Computed values

PET-OMat-S (machine-learned potential) gives C$_3$Ge$_2$Si$_4$Zr (R3m) (remark: doubtful: it includes the strain energy of another functional's geometry) an energy of formation of 0.04 eV per atom.